With r²SCAN+rVV10, we obtain for BiK₂RbSe₃ (space group P2₁3) a gap slope with pressure of 12.8 meV/GPa, a theoretical gap slope with log volume of -0.21 eV, a theoretical least direct gap slope with log volume of -0.24 eV and a hydrostatic bulk modulus of 16.8 GPa.